Computed values

formula & symmetry & system & theory & remark & result & measured \\
\hline
InGaAsSb & Pmm2 & - & DFT-PBE & - & lattice parameter a 4.368 Å; b-axis length 4.386 Å; lattice constant c 12.41 Å; ρ 5.326 g/cm3; ⟨d$_{NN}$⟩ 2.654 Å; minimum distance between any two atoms 2.564 Å & - \\
Co5Pt & P2/m & (001) surface, 6.1 Å film & DFT-PBEsol & - & surface energy per unit area 2.77 J m⁻² & - \\
K$_{3}$AuSi$_{4}$ & Pmmn & - & PET-MAD-S 1.6 (machine-learned potential) & - & Debye temperature Θ$_{D}$ from the average sound velocity 210.2 K & - \\
HfZrO$_{4}$ (010) & Pmmn & thickness t = 7.2 Å & DFT-PBE & - & calculated smallest valence-to-conduction band gap at the same k-point 3.653 eV & - \\
Ga7AlP2As6 & R3 & - & PBE+D3(BJ) & - & calculated energy gap between occupied and unoccupied states 0.000 eV & - \\
TiSnS$_{3}$Se & P3m1 & nitrogen dopant on a sulfur site (site 1 of 3), +1.6% (0001) epitaxial strain, dopant fraction 1/12 & r2SCAN+rVV10 & - & calculated energy gap between occupied and unoccupied states 0.000 eV & - \\
AuTlI4 & P21/c & sheet, 2 layers & TPSS & - & EA 5.49 eV & - \\
Ga$_{2}$AlN$_{3}$ (010) & Imm2 & thickness t = 9.5 Å & PBE+D3(BJ) & doubtful: it includes the strain energy of another functional's geometry & surface energy per unit area 2.30 J m⁻² & - \\
Pb4SnSeTe4 & R3m & (11-20) surface, 6.9 Å film & DFT-PBE & - & ⟨d$_{NN}$⟩ 2.916 Å; slab thickness between the outermost nuclei 4.556 Å; minimum distance between any two atoms 2.673 Å & - \\
MgBe3O4 & Cm & - & PBEsol+D3(BJ) & - & calculated smallest valence-to-conduction band gap at the same k-point 5.302 eV & - \\
Zr$_{5}$CN$_{4}$ & C2/m & - & DFT-r2SCAN & - & lattice parameter a 10.81 Å; b-axis length 3.265 Å; lattice constant c 7.991 Å & - \\
TaNb3C4 & Pm-3m & neutral Ta vacancy, 32-atom cell & WC & - & D(E) averaged from about 0.4 eV below to about 0.4 eV above E$_{F}$ 0.338 states/eV per atom & - \\
half-Heusler TaFeSb & F-43m & (110) surface, 14.7 Å film & MACE-MPA-0 (machine-learned potential) & - & surface energy per unit area 1.61 J m⁻² & - \\
6H-ZnS & P63mc & (10-10) surface, 7.8 Å film & DFT-PBE & - & surface energy per unit area 0.72 J m⁻² & - \\
Ta$_{2}$NbN$_{3}$ & Imm2 & - & DFT-PBEsol & - & lattice parameter a 5.792 Å; b-axis length 8.984 Å; lattice constant c 5.186 Å; ρ 12.23 g/cm3; ⟨d$_{NN}$⟩ 2.074 Å; minimum distance between any two atoms 2.033 Å & - \\
LiScCoH$_{5}$ & P4/nmm & hafnium dopant on a scandium site, 1/4 substitution & DFT-PBE & doubtful: the moment doesn't fit the electron count, so bands are partly filled on this k-mesh & total spin magnetic moment of the cell 0.703 Bohr magnetons; largest local spin magnetic moment μ$_{spin}$ 0.111 Bohr magnetons & - \\
PtS$_{2}$ (001) & Pnnm & thickness t = 5.5 Å & DFT-PBEsol & - & ⟨d$_{NN}$⟩ 2.171 Å; slab thickness between the outermost nuclei 3.529 Å; minimum distance between any two atoms 2.091 Å & - \\
InGaSe$_{3}$ (11-20) & R3c & thickness t = 10.2 Å & DFT-PBE & - & EA 5.28 eV & - \\
ordered Y2Se0.5S0.5Te2 & No. 44 & neutral point defect V_Y (next to 1 S and 2 Se), 30-site supercell, all Δμ = 0 relative to the elemental phases & SevenNet-0 (machine-learned potential) & - & energy of formation 3.92 eV & - \\
Hg5STe4 & Imm2 & (100) surface, 4.5 Å film & DFT-PBEsol & - & ionization energy 5.11 eV & - \\
CoNiCu & P3m1 & - & DFT-PBE & - & D(E) averaged from about 0.2 eV below to about 0.2 eV above E$_{F}$ 1.120 states/eV per atom; average Fermi velocity 2.908 10⁵ m/s; spin polarization near E$_{F}$ -69.24 %; largest local spin magnetic moment μ$_{spin}$ 1.668 Bohr magnetons & - \\
TaWS$_{4}$ & P-6m2 & chlorine dopant on a sulfur site (next to 3 Ta), doped with 25% chlorine & vdW-DF-C09 & doubtful: the average over energy may be far from the value at the Fermi level itself, and can even change the other way & D(E) averaged from about 0.4 eV below to about 0.4 eV above E$_{F}$ 0.026 states/eV per atom & - \\
α-As2Te3 & C2/m & - & r2SCAN+D3(BJ) & - & directionally averaged hole effective mass (harmonic mean) 0.149 m_0 & hole mass = 0.5 m_e \\
WMoSSe$_{3}$ & Pmn2$_{1}$ & free-standing 2D crystal, layer count 4 & PBE+D3(BJ) & doubtful & EA 3.67 eV & - \\